Relaxed structures from a DFT study of Cd on Ga's site at the Ga core of the 30° Shockley partial in GaSb (F-43m)

They can include metastable forms and reference structures, such as a clean host or a free molecule. Learned potentials proposed many of the starting structures, and made any amorphous part.

The defect in the dipole's cell (CdGa287Sb288, charge +1), relaxed in r2SCAN:
576
Lattice="23.1983 -21.2788 1.0439 21.9976 21.2788 -0.9209 0 0 17.3492" pbc="T T T"
Sb 13.516 10.188 -0.396
Ga 16.041 11.066 -0.256
Ga 31.077 11.065 -0.311
Sb 18.606 6.638 -0.203
Sb 26.132 6.622 -0.167
Ga 21.116 7.513 -0.169
Ga 28.628 7.501 -0.221
Sb 21.085 10.17 -0.185
Sb 28.594 10.154 -0.229
Ga 23.592 11.048 -0.178
Sb 16.062 13.731 -0.23
Ga 18.584 14.605 -0.155
Ga 26.093 14.589 -0.17
Ga 18.674 3.984 -0.128
Ga 26.207 3.968 -0.106
Sb 23.593 13.706 -0.141
Sb 26.124 17.246 -0.089
Sb 18.651 17.267 -0.058
Ga 21.172 18.153 -0.035
Sb 14.019 -0.48 0.149
Ga 23.832 0.43 0.05
Ga 16.463 0.452 0.058
Ga 14.038 -3.143 0.305
Ga 29.059 -3.103 0.257
Sb 34.099 -3.917 0.369
Ga 11.611 -6.827 0.503
Ga 34.165 -6.57 0.508
Sb 11.629 -4.212 0.508
Sb 9.08 -7.581 0.639
Ga 6.611 -3.128 0.769
Cd 36.701 -3.039 0.906
Sb 6.653 -0.45 0.932
Ga 4.216 0.484 1.046
Sb 44.596 -0.458 1.185
Ga 42.114 0.439 1.259
Sb 4.57 3.124 1.306
Ga 7.125 3.994 1.373
Sb 36.97 -0.32 1.498
Sb 7.183 6.654 1.477
Ga 37.323 4.054 1.636
Sb 37.361 6.696 1.675
Ga 9.72 7.506 1.688
Ga 12.258 11.119 1.741
Sb 12.361 3.048 1.828
Sb 34.827 3.249 1.844
Ga 32.365 7.563 1.807
Sb 32.343 10.203 1.83
Ga 14.867 3.979 1.946
Sb 14.812 6.639 1.856
Sb 29.891 6.631 1.938
Ga 17.329 7.519 1.949
Sb 17.31 10.179 1.925
Ga 27.343 11.036 1.947
Sb 10.368 -0.672 2.004
Ga 29.957 3.974 2.007
Sb 22.375 6.626 2.009
Ga 24.878 7.503 2.002
Sb 24.843 10.159 1.987
Ga 19.824 11.057 1.98
Sb 19.839 13.718 2.017
Sb 27.333 13.689 1.979
Ga 22.349 14.599 2.038
Sb 32.552 -0.441 2.129
Sb 19.944 3.092 2.064
Sb 27.469 3.084 2.065
Ga 22.447 3.971 2.075
Sb 22.405 17.258 2.129
Ga 24.911 18.153 2.105
Sb 25.134 -0.455 2.209
Ga 20.098 0.442 2.241
Ga 27.629 0.429 2.166
Sb 17.61 -0.448 2.287
Ga 12.736 0.441 2.262
Sb 20.263 -18.168 2.393
Ga 22.764 -17.267 2.352
Sb 22.837 -14.61 2.437
Ga 25.347 -13.725 2.443
Ga 22.833 -6.641 2.441
Sb 22.767 -3.986 2.369
Ga 17.755 -3.103 2.396
Ga 25.27 -3.108 2.372
Ga 17.853 -13.705 2.506
Sb 17.858 -11.054 2.529
Sb 25.37 -11.067 2.475
Ga 20.356 -10.175 2.479
Ga 27.884 -10.188 2.518
Sb 20.331 -7.521 2.459
Sb 27.874 -7.529 2.491
Ga 15.316 -6.662 2.539
Sb 15.274 -4.006 2.483
Sb 30.324 -3.981 2.48
Ga 32.836 -3.076 2.497
Ga 30.39 -6.642 2.566
Ga 10.339 -3.261 2.614
Sb 32.945 -11.093 2.678
Ga 12.852 -10.221 2.667
Sb 12.836 -7.579 2.696
Sb 35.478 -7.479 2.713
Ga 34.827 0.74 2.676
Ga 7.827 -6.713 2.825
Sb 7.844 -4.07 2.884
Ga 38.02 -6.635 2.988
Ga 8.113 0.457 2.992
Sb 38.118 -3.99 3.124
Ga 40.626 -3.138 3.193
Sb 3.054 -0.457 3.219
Ga 0.579 0.457 3.289
Sb 40.891 -0.472 3.422
Sb 8.434 3.072 3.527
Ga 38.437 0.448 3.556
Sb 38.555 3.125 3.77
Ga 11.001 3.888 3.921
Sb 10.997 6.578 3.889
Ga 36.116 7.561 3.86
Sb 13.517 10.186 3.938
Ga 33.628 4.183 4.009
Sb 33.592 6.789 3.995
Ga 13.515 7.506 3.998
Ga 31.096 11.055 4.024
Sb 18.599 6.631 4.134
Ga 28.639 7.514 4.112
Sb 21.087 10.169 4.149
Sb 28.601 10.166 4.106
Ga 16.043 11.051 4.088
Sb 16.066 13.715 4.119
Sb 16.152 3.092 4.157
Sb 31.216 3.087 4.162
Ga 18.667 3.974 4.211
Ga 26.21 3.967 4.228
Sb 26.144 6.624 4.167
Ga 21.11 7.51 4.169
Ga 23.594 11.049 4.158
Sb 23.606 13.709 4.193
Ga 18.584 14.597 4.191
Ga 26.109 14.595 4.165
Sb 26.162 17.256 4.243
Ga 31.291 0.401 4.3
Sb 23.717 3.087 4.254
Sb 18.674 17.258 4.31
Ga 21.181 18.152 4.322
Sb 28.814 -0.457 4.389
Sb 21.395 -0.45 4.394
Ga 16.293 0.447 4.426
Ga 23.883 0.434 4.371
Sb 24.002 -18.158 4.515
Ga 26.523 -17.257 4.525
Ga 21.51 -3.104 4.529
Sb 13.792 -0.474 4.543
Ga 19.035 -17.255 4.581
Sb 26.6 -14.601 4.616
Ga 21.593 -13.716 4.614
Sb 21.605 -11.06 4.646
Ga 24.111 -10.18 4.64
Sb 24.09 -7.524 4.62
Ga 26.601 -6.65 4.644
Ga 19.079 -6.644 4.63
Sb 19.018 -3.99 4.562
Sb 26.531 -3.995 4.568
Ga 14.011 -3.124 4.645
Ga 29.036 -3.104 4.61
Sb 19.096 -14.601 4.658
Ga 29.124 -13.72 4.679
Sb 29.161 -11.057 4.7
Ga 16.608 -10.181 4.709
Sb 16.585 -7.531 4.694
Sb 34.264 -3.872 4.735
Sb 14.122 -11.083 4.804
Ga 31.687 -10.172 4.818
Sb 31.703 -7.496 4.759
Ga 11.549 -6.651 4.849
Ga 34.226 -6.556 4.85
Sb 11.525 -3.98 4.86
Sb 9.074 -7.575 4.976
Ga 6.672 -3.141 5.099
Sb 6.919 -0.475 5.209
Ga 34.897 0.709 5.188
Ga 36.851 -3.093 5.253
Ga 4.42 0.457 5.337
Sb 44.52 -0.457 5.56
Ga 42.039 0.451 5.646
Sb 4.598 3.114 5.632
Sb 37.183 -0.462 5.713
Ga 7.14 3.986 5.691
Sb 7.195 6.65 5.801
Ga 37.345 4.077 5.943
Sb 37.368 6.711 6.013
Ga 9.726 7.505 6.018
Sb 34.879 3.205 6.096
Ga 12.259 11.104 6.081
Sb 12.322 3.028 6.185
Sb 14.799 6.622 6.198
Ga 32.355 7.579 6.197
Sb 32.34 10.215 6.192
Ga 14.848 3.954 6.29
Ga 29.945 3.98 6.308
Sb 22.379 6.626 6.342
Sb 29.884 6.637 6.278
Ga 17.322 7.5 6.289
Ga 24.881 7.501 6.333
Sb 17.313 10.161 6.263
Sb 24.844 10.156 6.322
Ga 19.827 11.044 6.316
Ga 27.343 11.031 6.286
Sb 27.329 13.682 6.322
Sb 32.747 -0.383 6.411
Sb 19.95 3.091 6.397
Sb 27.46 3.087 6.407
Ga 22.451 3.971 6.41
Sb 19.849 13.705 6.352
Ga 22.358 14.593 6.37
Ga 24.933 18.159 6.433
Ga 20.125 0.441 6.535
Ga 27.581 0.432 6.548
Sb 22.431 17.253 6.464
Sb 17.644 -0.453 6.557
Sb 25.099 -0.456 6.575
Sb 20.256 -18.162 6.738
Ga 22.761 -17.261 6.696
Sb 22.763 -3.987 6.715
Ga 17.755 -3.107 6.719
Ga 25.264 -3.109 6.716
Sb 22.835 -14.605 6.777
Ga 17.861 -13.701 6.839
Ga 25.344 -13.713 6.784
Sb 25.375 -11.055 6.812
Ga 20.357 -10.173 6.82
Sb 20.328 -7.52 6.804
Sb 27.891 -7.514 6.826
Ga 22.83 -6.642 6.783
Sb 15.275 -4.01 6.802
Sb 30.382 -3.956 6.797
Ga 32.906 -3.024 6.825
Ga 12.57 0.424 6.763
Sb 17.86 -11.051 6.871
Ga 27.893 -10.175 6.857
Ga 15.321 -6.665 6.865
Ga 30.412 -6.622 6.899
Sb 32.947 -11.094 7.014
Ga 12.851 -10.223 6.971
Sb 12.839 -7.582 6.961
Sb 35.475 -7.495 7.066
Ga 10.311 -3.257 7.138
Ga 7.822 -6.724 7.169
Ga 38.007 -6.651 7.322
Sb 7.823 -4.084 7.256
Sb 38.054 -3.985 7.456
Ga 40.595 -3.116 7.515
Sb 3.114 -0.449 7.482
Ga 7.941 0.484 7.497
Ga 0.637 0.46 7.57
Sb 10.292 -0.665 7.751
Sb 40.767 -0.449 7.807
Sb 8.396 3.095 7.883
Ga 38.271 0.477 7.965
Sb 38.514 3.139 8.104
Sb 10.986 6.585 8.23
Ga 36.11 7.569 8.199
Ga 10.979 3.9 8.269
Ga 33.647 4.009 8.314
Sb 33.627 6.667 8.318
Ga 13.511 7.504 8.337
Sb 13.518 10.182 8.277
Sb 28.593 10.155 8.446
Ga 16.045 11.05 8.416
Ga 31.076 11.067 8.368
Sb 16.073 13.715 8.444
Sb 16.17 3.088 8.493
Sb 31.181 3.115 8.488
Ga 18.675 3.976 8.545
Sb 18.61 6.629 8.469
Sb 26.131 6.624 8.508
Ga 21.118 7.509 8.505
Ga 28.627 7.502 8.454
Sb 21.09 10.166 8.489
Ga 23.596 11.044 8.495
Sb 23.599 13.702 8.533
Ga 18.594 14.595 8.519
Ga 26.098 14.587 8.504
Ga 31.411 0.469 8.556
Sb 23.71 3.086 8.594
Ga 26.205 3.97 8.569
Sb 26.136 17.244 8.585
Sb 18.668 17.257 8.618
Ga 21.188 18.154 8.642
Sb 21.339 -0.449 8.745
Sb 28.915 -0.448 8.688
Ga 23.83 0.432 8.723
Ga 16.462 0.45 8.732
Sb 24.016 -18.157 8.846
Sb 14.019 -0.481 8.824
Ga 19.019 -17.269 8.924
Ga 26.536 -17.259 8.851
Sb 26.606 -14.603 8.944
Sb 18.999 -3.986 8.901
Sb 26.557 -3.985 8.897
Ga 21.491 -3.102 8.866
Ga 29.073 -3.1 8.931
Sb 19.084 -14.61 8.998
Ga 21.585 -13.723 8.954
Ga 29.132 -13.73 9.009
Sb 21.607 -11.064 8.983
Sb 29.162 -11.064 9.035
Ga 16.595 -10.185 9.047
Ga 24.113 -10.18 8.978
Sb 16.567 -7.532 9.035
Sb 24.099 -7.522 8.955
Ga 19.062 -6.642 8.969
Ga 26.611 -6.642 8.978
Ga 14.038 -3.143 8.98
Sb 14.097 -11.061 9.144
Sb 31.696 -7.5 9.1
Sb 34.228 -3.878 9.095
Ga 31.686 -10.178 9.156
Ga 11.611 -6.826 9.178
Ga 34.217 -6.565 9.199
Sb 11.629 -4.212 9.183
Sb 9.08 -7.58 9.316
Ga 6.62 -3.127 9.443
Ga 36.774 -3.044 9.599
Sb 6.654 -0.45 9.607
Ga 4.219 0.485 9.723
Sb 44.598 -0.457 9.86
Ga 42.118 0.443 9.935
Sb 4.571 3.125 9.981
Ga 7.126 3.994 10.047
Sb 36.942 -0.402 10.112
Sb 7.183 6.654 10.152
Ga 37.32 4.048 10.312
Sb 37.358 6.689 10.349
Ga 9.72 7.504 10.363
Ga 12.259 11.098 10.42
Sb 12.361 3.046 10.503
Sb 34.836 3.207 10.515
Sb 14.812 6.636 10.531
Ga 32.364 7.563 10.485
Sb 32.342 10.202 10.507
Ga 14.867 3.977 10.62
Sb 29.889 6.631 10.614
Ga 17.333 7.506 10.62
Sb 17.319 10.162 10.591
Ga 27.342 11.036 10.623
Sb 10.369 -0.673 10.679
Sb 19.944 3.091 10.74
Sb 27.466 3.086 10.74
Ga 29.953 3.975 10.682
Sb 22.375 6.626 10.685
Ga 24.877 7.503 10.677
Sb 24.844 10.158 10.663
Ga 19.829 11.05 10.652
Sb 19.846 13.711 10.691
Sb 27.334 13.689 10.655
Ga 22.355 14.595 10.709
Sb 32.524 -0.445 10.806
Ga 27.624 0.432 10.84
Ga 22.446 3.97 10.751
Sb 22.422 17.254 10.798
Ga 24.923 18.153 10.776
Sb 25.13 -0.454 10.882
Ga 12.737 0.44 10.937
Ga 20.098 0.442 10.916
Ga 22.767 -17.265 11.027
Sb 22.763 -3.987 11.039
Ga 25.265 -3.108 11.038
Sb 17.61 -0.447 10.962
Sb 20.266 -18.168 11.069
Sb 22.837 -14.61 11.112
Ga 25.348 -13.724 11.118
Sb 25.372 -11.066 11.149
Sb 20.329 -7.523 11.132
Ga 22.83 -6.642 11.113
Sb 30.353 -3.981 11.144
Ga 17.753 -3.102 11.071
Ga 17.851 -13.712 11.18
Sb 17.856 -11.06 11.204
Ga 20.353 -10.178 11.152
Ga 27.887 -10.186 11.192
Sb 27.879 -7.527 11.163
Ga 15.315 -6.661 11.215
Ga 30.396 -6.641 11.244
Sb 15.272 -4.006 11.158
Ga 32.869 -3.065 11.201
Ga 12.849 -10.219 11.344
Ga 10.341 -3.261 11.29
Sb 32.944 -11.096 11.354
Sb 12.835 -7.577 11.372
Sb 35.478 -7.501 11.405
Ga 34.812 0.693 11.359
Ga 7.827 -6.712 11.501
Ga 38.013 -6.659 11.645
Sb 7.846 -4.069 11.56
Sb 38.068 -3.995 11.728
Ga 8.114 0.456 11.667
Ga 40.616 -3.134 11.837
Sb 3.053 -0.457 11.893
Ga 0.578 0.456 11.966
Sb 40.887 -0.476 12.09
Ga 38.413 0.379 12.226
Sb 8.434 3.071 12.202
Sb 38.54 3.076 12.428
Ga 36.113 7.557 12.533
Ga 11 3.886 12.595
Sb 10.996 6.575 12.563
Sb 13.517 10.178 12.617
Ga 33.633 4.158 12.675
Sb 33.594 6.768 12.665
Ga 13.515 7.501 12.673
Ga 16.047 11.039 12.743
Ga 31.094 11.057 12.699
Sb 16.151 3.093 12.833
Sb 31.211 3.083 12.835
Sb 18.599 6.631 12.811
Sb 26.143 6.624 12.843
Ga 21.11 7.51 12.845
Ga 28.638 7.514 12.788
Sb 21.087 10.168 12.827
Sb 28.6 10.167 12.782
Ga 23.594 11.05 12.834
Sb 16.072 13.696 12.769
Ga 26.109 14.595 12.84
Sb 23.716 3.087 12.929
Ga 18.667 3.974 12.888
Ga 26.209 3.967 12.905
Sb 23.605 13.709 12.87
Ga 18.585 14.594 12.859
Sb 26.162 17.256 12.92
Ga 23.882 0.434 13.046
Ga 31.278 0.4 12.985
Sb 18.668 17.255 12.958
Ga 21.176 18.148 12.974
Sb 28.803 -0.46 13.06
Sb 21.395 -0.45 13.07
Ga 16.294 0.448 13.102
Sb 24.003 -18.16 13.19
Ga 26.523 -17.259 13.2
Sb 19.017 -3.991 13.236
Sb 26.522 -4 13.228
Ga 21.509 -3.104 13.202
Sb 13.792 -0.474 13.219
Ga 19.02 -17.278 13.255
Sb 19.086 -14.618 13.331
Sb 26.598 -14.603 13.291
Ga 21.584 -13.726 13.288
Sb 21.6 -11.068 13.318
Ga 24.106 -10.186 13.313
Sb 24.085 -7.529 13.291
Ga 26.595 -6.655 13.315
Ga 19.078 -6.645 13.303
Ga 14.012 -3.124 13.322
Ga 29.023 -3.109 13.261
Ga 29.122 -13.723 13.353
Sb 29.158 -11.06 13.375
Ga 16.607 -10.184 13.382
Sb 16.584 -7.533 13.368
Sb 31.699 -7.503 13.436
Sb 34.244 -3.882 13.439
Sb 14.121 -11.087 13.478
Ga 31.684 -10.178 13.496
Ga 11.548 -6.65 13.525
Ga 34.222 -6.567 13.538
Sb 11.525 -3.979 13.537
Sb 9.073 -7.574 13.652
Ga 6.673 -3.141 13.776
Ga 36.837 -3.11 13.906
Sb 6.919 -0.475 13.884
Ga 34.894 0.672 13.874
Ga 4.419 0.455 14.012
Sb 44.51 -0.46 14.231
Ga 42.026 0.441 14.331
Sb 4.597 3.112 14.307
Sb 37.181 -0.486 14.413
Ga 7.139 3.983 14.365
Sb 7.193 6.646 14.476
Ga 37.341 4.058 14.601
Sb 37.365 6.696 14.681
Ga 9.725 7.502 14.692
Sb 34.876 3.179 14.768
Ga 12.255 11.105 14.755
Sb 12.322 3.029 14.86
Sb 14.798 6.623 14.875
Ga 32.357 7.575 14.863
Sb 17.306 10.171 14.936
Sb 32.341 10.211 14.862
Ga 14.848 3.956 14.966
Ga 29.945 3.979 14.983
Sb 22.378 6.627 15.019
Sb 29.884 6.635 14.952
Ga 17.32 7.509 14.964
Ga 24.88 7.502 15.009
Sb 24.842 10.157 14.999
Ga 19.823 11.05 14.991
Ga 27.341 11.032 14.962
Sb 19.842 13.711 15.028
Sb 27.327 13.683 14.999
Ga 22.352 14.596 15.044
Sb 32.73 -0.408 15.084
Sb 19.949 3.093 15.074
Sb 27.46 3.084 15.081
Ga 22.451 3.971 15.087
Sb 22.415 17.256 15.131
Ga 24.921 18.157 15.105
Sb 17.644 -0.453 15.233
Ga 20.125 0.442 15.212
Ga 27.581 0.428 15.226
Sb 25.098 -0.458 15.25
Sb 20.251 -18.169 15.413
Ga 22.755 -17.266 15.369
Sb 22.763 -3.989 15.386
Ga 17.758 -3.107 15.394
Ga 25.264 -3.111 15.386
Ga 12.569 0.425 15.438
Sb 22.829 -14.61 15.451
Ga 17.857 -13.708 15.512
Ga 25.339 -13.72 15.457
Sb 17.857 -11.057 15.543
Sb 25.367 -11.062 15.485
Ga 20.355 -10.177 15.493
Ga 27.883 -10.185 15.53
Sb 20.327 -7.522 15.477
Sb 27.876 -7.525 15.497
Ga 15.322 -6.665 15.539
Ga 22.829 -6.645 15.457
Sb 15.277 -4.01 15.477
Sb 30.323 -3.974 15.45
Ga 32.826 -3.055 15.502
Ga 12.852 -10.225 15.644
Sb 12.84 -7.583 15.636
Ga 30.393 -6.637 15.572
Sb 32.944 -11.1 15.69
Sb 35.475 -7.499 15.747
Ga 7.82 -6.723 15.845
Ga 10.309 -3.256 15.814
Sb 7.82 -4.083 15.933
Ga 38.021 -6.666 15.96
Sb 38.078 -4.036 16.051
Ga 40.581 -3.135 16.159
Sb 3.109 -0.451 16.155
Ga 0.631 0.455 16.242
Ga 7.94 0.483 16.172
Sb 10.292 -0.664 16.426
Sb 40.75 -0.461 16.486
Sb 8.395 3.095 16.559
Ga 38.263 0.496 16.676
Sb 38.521 3.158 16.771
Ga 10.979 3.901 16.945
Sb 10.986 6.586 16.906
Ga 36.113 7.563 16.87
Ga 33.644 4.012 16.98
Sb 33.627 6.668 16.986
Ga 13.509 7.51 17.012
Ga 31.419 0.465 17.238
Sb 16.17 3.09 17.168
Sb 31.182 3.111 17.161
Sb 23.711 3.084 17.269
Sb 28.919 -0.45 17.364
Sb 21.341 -0.45 17.42
Sb 24.011 -18.162 17.519
Ga 26.53 -17.265 17.525
Ga 21.496 -3.104 17.541
Ga 19.022 -17.259 17.597
Sb 26.599 -14.61 17.618
Ga 21.587 -13.719 17.629
Sb 24.097 -7.523 17.63
Ga 19.063 -6.643 17.643
Sb 19.002 -3.987 17.576
Sb 26.547 -3.987 17.572
Sb 19.087 -14.602 17.673
Ga 29.124 -13.741 17.683
Sb 21.607 -11.062 17.657
Sb 29.148 -11.079 17.709
Ga 16.596 -10.186 17.72
Ga 24.113 -10.18 17.653
Sb 16.568 -7.532 17.709
Ga 26.608 -6.645 17.653
Sb 14.099 -11.065 17.815
Ga 31.667 -10.199 17.83
Sb 31.667 -7.533 17.771
